DFT results

Task: estimate the N12 result for Zr3AlC (space group Pm-3m) (+0.5% biaxial strain in the (001) plane).
Answer: theoretical electronic band gap 0.00 eV

Q: What does GW (G0W0 from r²SCAN) give for MnAl2SnO6 (space group R3)?
A: The theoretical electronic band gap is 3.42 eV.

Q: What does HSE06 hybrid DFT give for Sc3GaAl4N8 (space group Cm) ((010) plane strained biaxially by +2%, remaining dimensions unchanged)?
A: The theoretical electronic band gap is 4.18 eV.

Task: estimate the DFT (PBEsol) result for Sb2AlNAs2 (space group P-3m1).
Answer: theoretical electronic band gap 0.00 eV

Task: estimate the HSEsol result for Mg2AlBiO6 (space group R3).
Answer: theoretical electronic band gap 3.18 eV

In experiments on unstrained SiC (α (hexagonal), P63mc), the band gap is 3.0 eV.
Q: What does HSE06 hybrid DFT give for 21H-SiC (biaxial ε_∥ = -3%, (0001) plane)?
A: The theoretical electronic band gap is 2.32 eV.

Task: estimate the HISS result for PtPd2Zn6 (space group C2/m) (biaxial ε_∥ = -2.25%, (001) plane).
Answer: theoretical electronic band gap 0.00 eV

Q: What does DFT (PBEsol) give for K2InGaSb2 (space group Cm)?
A: The theoretical electronic band gap is 0.00 eV.

Task: estimate the HSE06 hybrid DFT result for cubic double perovskite Ba2UZnO6.
Answer: theoretical electronic band gap 3.62 eV

Q: What does rMS-RPBEl give for Cu2ZnSnO4 (space group P1)?
A: The theoretical electronic band gap is 0.46 eV.

Task: estimate the r²SCAN-L result for YPdGa (space group P-62m) (biaxial ε_∥ = -2.4%, (0001) plane).
Answer: theoretical electronic band gap 0.00 eV

Task: estimate the HSE06 hybrid DFT result for YIn2As3 (space group I4/mmm).
Answer: theoretical electronic band gap 0.00 eV